Simulation summary

| crystal | method | remark | valence offset (film less substrate) [eV] | conduction offset (film less substrate) [eV] |
|---|---|---|---|---|
| P6₃mc GaN (112̄0) on an I4̄2d AgGaTe₂ (101) substrate | r2SCAN+rVV10 with HSE06 band edges | - | -1.28 | 0.866 |
| Pm-3m CsCl(110) on Imma MgB7(010) | r2SCAN+rVV10 with HSE06 band edges | - | -2.91 | 1.52 |
| Pm-3m BaSnO3(100) on I4/mcm Ba3TiS5(001) | r2SCAN+rVV10 with HSE06 band edges | - | -2.43 | -2.05 |
| Fm3̄m NaCl (100) on a C222₁ BaNb₂O₆ (001) substrate, coincidence cell 2 | r2SCAN+rVV10 with HSE06 band edges | - | -0.114 | 2.23 |
| Pnnm CaCl₂ (010) on a P2₁/c As₂Se₃ (010) substrate | r2SCAN+rVV10 with HSE06 band edges | - | -2.36 | 2.72 |
| Fm3̄m NaI (100) on an I4̄ BAsO₄ (100) substrate | r2SCAN+rVV10 with HSE06 band edges | - | 5.59 | 3.31 |
| Ia3̄ Gd₂O₃ (110) on a Fm3̄m Mg₂Ge (110) substrate | r2SCAN+rVV10 with HSE06 band edges | 4f levels left out | -3.86 | 1.12 |
| Fm3̄m NaBr (110) on an Immm RbO (011) substrate, coincidence cell 3 | r2SCAN+rVV10 with HSE06 band edges | - | -3.62 | -1.78 |
| Fm3̄m CaO (100) on a F4̄3m AlP (100) substrate | r2SCAN+rVV10 with HSE06 band edges | - | -2.41 | 0.635 |
| Fm3̄m NaCl (100) on a F4̄3m GaAs (100) substrate | r2SCAN+rVV10 with HSE06 band edges | - | -3.51 | 1.87 |
| Fm3̄m SrO (100) on a P4̄m2 Ga₂AsP (001) [zincblende (100)] substrate | r2SCAN+rVV10 with HSE06 band edges | - | -1.15 | 1.86 |
| P-3m1 CaMg2N2(0001) on Fm-3m HfO2(111) | r2SCAN+rVV10 with HSE06 band edges | - | 3.00 | 0.871 |
| Pnma SrSnO3(101) on Pna21 BiInO3(110), fit 3 | r2SCAN+rVV10 with HSE06 band edges | - | -1.28 | -1.55 |
| I41/amd YPO4(100) on P42/mmc PtS(100), fit 2 | r2SCAN+rVV10 with HSE06 band edges | - | -3.68 | 2.62 |
| C2/m Al₂O₃ (100) on a F4̄3m AlAs (100) substrate | r2SCAN+rVV10 with HSE06 band edges | - | -3.86 | 0.798 |
| P3̄m1 MgBr₂ (0001) on a R3̄c TeO₃ (0001) substrate | r2SCAN+rVV10 with HSE06 band edges | - | 2.63 | 4.94 |